Simulation summary

## Sc4CoRh5Sn4 in Pm
BEEF-vdW results
remark: doubtful: it includes the strain energy of another functional's geometry
formation energy: -0.77 eV/atom

## SrTiV2O8 in P-3m1, relaxed from P-3
HSE results
formation energy: -2.86 eV/atom